Simulation summary

[r2SCAN+U+rVV10] InCrF6 (#12): CB effective mass mn* within the layers = 1.4 m0, m*_DOS (electrons) = 3.1 m0, 300 K effective density of conduction-band states NC = 1.4e+20 per cm³, gap to the next-higher conduction band in the same spin channel = 0.36 eV, energy distance to the bottom of the conduction band of opposite spin = 0.33 eV, hole effective mass mh* = 11 m0
[r2SCAN+rVV10] CaEuBr4 (#10): CB effective mass mn* within the layers = 0.64 m0, m*_DOS (electrons) = 0.80 m0, 300 K effective density of conduction-band states NC = 1.8e+19 per cm³, gap to the next-higher conduction band in the same spin channel = 0.13 eV, energy distance to the bottom of the conduction band of opposite spin = 0.31 eV, hole effective mass mh* = 27 m0